First-principles data

We ran r²SCAN+rVV10 on a surface Ir atom (bonded to 9 Ir, and to Hf of the adsorbate; level with the adsorbate-free surface's top heavy atom; one of 2 alike) beside the adsorbed product of the step HfCl4 → HfCl3* + Cl* on Ir(111) (clean surface) (surface concentration Γ = 0.98 nm⁻²) (remark: the product may have lower forms) and found that its shortest Ir–Ir bond is 2.65 Å, its max. Ir-Ir bond distance is 2.78 Å and its substrate–adsorbate bond distance d(Ir–Hf) is 2.92 Å.